DFT results

r²SCAN predicts that self-trapped holes (a peroxide at charge +2) in amorphous In-Ga oxide (In:Ga = 1:2) (on atoms within a few Å of an O site at the top of the valence band, originally bonded to Ga at 1.84 Å, Ga at 1.88 Å, Ga at 1.96 Å) (remark: a learned potential made the glass; not checked against measurements, and a related check on crystals missed; one site in one model) has a (0/2+) CTL below the CBM of 1.81 eV and a (0/2+) CTL above the VBM of 0.18 eV.

PBEsol on rescaled r2SCAN geometries predicts that vacancy-trapped oxygen in wolfram (space group Pm-3n) (the lowest of the inequivalent W sites, vacancies in equilibrium, under 1 bar each of H2O and H2, if no compound forms) (remark: not checked against measurements) has a log10 of the equilibrium concentration of dissolved O in atoms per host atom at 100 °C of -55.9, a log10 of the equilibrium concentration of dissolved O in atoms per host atom at 400 °C of -31.6 and a log10 of the equilibrium concentration of dissolved O in atoms per host atom at 800 °C of -20.2.

HSE06 on r2SCAN geometries predicts that a Ga atom (bonded to 4 O; 3.65 Å from the defect) at an O vacancy (charge 0; the missing O was bonded to 2 Ga and 1 Zn; nearest metals Zn at 1.4 Å, Ga at 1.7 Å, Ga at 2.8 Å, Ga at 3.6 Å and In at 3.7 Å) in a-InGaZnO4 at a low density of 5.24 g/cm³ (remark: such values missed their lab check; a learned potential made the glass) has a ⁷¹Ga quadrupole coupling constant (C_Q) of 15.7 MHz.

B3LYP-D4/C-PCM gives the aqueous oxidation of the Si-Si bond of SiH2(OH)-SiH2CH3 (a cluster model of carbon-doped silicon) by H2O2 (3 further explicit waters, etchant at 1 mol/L, multistep oxidation) (remark: this method missed its lab check) an increase in Gibbs energy at 25 °C across the pair of points setting the barrier in ωB97M-V of 100.9 kJ mol⁻¹.

RPBE//r2SCAN+rVV10 predicts that the reaction H* + H* → H2(g) (recombinative desorption) at neighbouring atoms of two dimers in one row (Si-H and Si-H) on H-passivated Si0.5Ge0.5(001) with a 2×1 reconstruction (surface supercell of 2.46 nm²) (remark: r2SCAN+rVV10 missed its lab check on barriers; one random arrangement of the alloy) has an energy barrier of 2.15 eV, a reverse activation energy from the adsorbed products of 0.01 eV and an overall reaction barrier, maximum energy rise from any state to a subsequent state, including product desorption of 2.15 eV.

r2SCAN+rVV10 predicts that TaCl5 adsorbed on the clean Si-Co-Si-terminated CoSi2(111) surface (undissociated, 0.91 molecules/nm²) (remark: at best metastable, as a reacted form is lower in r2SCAN+rVV10) has a surface distortion energy of 0.33 eV, an adsorbate preparation energy of 2.84 eV, an interaction energy between the deformed adsorbate and the deformed surface of -4.68 eV, a nonlocal dispersion contribution to the adsorption energy of -0.68 eV, a change in zero-point energy upon adsorption of 0.01 eV and a largest harmonic wavenumber of the adsorbed species of 411 1/cm.

PBEsol ΔSCF on r2SCAN+rVV10 geometries predicts that an O atom (bonded to Mo, and to Zn of the surface) of intact adsorbed MoO2Cl2 on hydroxylated wurtzite ZnO(0001), with 5.6 bridging OH per nm² (coverage 0.92 per nm²) (remark: its lab check passed, but had no case like this; the slab has an unscreened polarization field; partly dissociated, with a bond stretched by over 18%; the slab's own field lowers the top's lines by roughly 0.2 eV against the substrate's; a bond of the surface opens) has an E_B(O 1s) (adsorbate-free surface E_vac = 0, calibrated to one experimental line) of 534.01 eV and a XPS chemical shift of O 1s from the substrate component of 0.48 eV.

r2SCAN + T-matrix and Boltzmann transport gives H on N's site in wurtzite AlN (space group P63mc) (charge -1, 1 unpaired electron, H relaxed off the site, like an interstitial beside a vacancy, no free-carrier scattering, 1e20 defects/cm³, averaged over directions) (remark: this method missed its lab check on dopants that give free carriers; the defect's scattering is probably a little low; leaves out scattering by the defect's spin or reorientation; the change in the bonds probably reaches beyond the atoms calculated) a phonon thermal conductivity k_ph at 300 K for a Casimir length of 20 nm of 26.2 W/(m·K), a phonon thermal conductivity k_ph at 300 K for a Casimir length of 100 nm of 48.8 W/(m·K) and a phonon thermal conductivity k_ph at 300 K for a Casimir length of 1000 nm of 69.6 W/(m·K).